Simulation summary

Task: estimate the hybrid DFT (HSE06) result for a substitutional aluminum dopant paired with a substitutional gold dopant (Al_Si–Au_Si) in Si-I (charge -1, spin 1/2, about Cs symmetry, nucleus: Si with 3 Si at 2.32 to 2.37 Å and 1 Au at 2.40 Å, with the most spin, mean of 2 alike).
Answer: net spin on the atom (in its Voronoi cell) 0.186 electrons, net s spin on the atom (in its PAW sphere) 0.011 electrons, net p spin on the atom (in its PAW sphere) 0.070 electrons and net d spin on the atom (in its PAW sphere) 0.001 electrons